First-principles data

Task: estimate the LDA (VWN) result for ZnHg₃S₄ [P4̄3m].
Answer: calculated band gap 0.0 eV

Task: estimate the HSE06+D3(BJ) result for Sc₂Si₄O₁₁ [P1̄] (uniaxial [100] strain of +1.6%, laterally clamped).
Answer: calculated band gap 6.0 eV

Q: What does r2SCAN-L give for B2 NiTi [Pm-3m] (at 8 GPa)?
A: The calculated band gap is 0.0 eV.
In the lab, NiTi (austenite, Pm-3m) at ambient pressure shows a band gap of 0 eV (metallic, no gap).

Task: estimate the M06-2X result for PbMgSe₂ [R3̄m] (P1̄ ordering, 50% unlike pairs).
Answer: calculated band gap 3.6 eV

Task: estimate the HSE06 hybrid DFT result for In₂Ga₂PSb₃ [R3̄m].
Answer: calculated band gap 0.0 eV

Task: estimate the HSE06 hybrid DFT result for Na₂AgBi₃ZrS₈ [C2/m].
Answer: calculated band gap 1.8 eV

Task: estimate the rev-vdW-DF2 result for NOClF₄ [I4cm].
Answer: calculated band gap 1.9 eV

Task: estimate the HSE06 hybrid DFT result for LuFe2CoC [P4/mmm] (on the lattice of ScFe2CoC).
Answer: calculated band gap 0.0 eV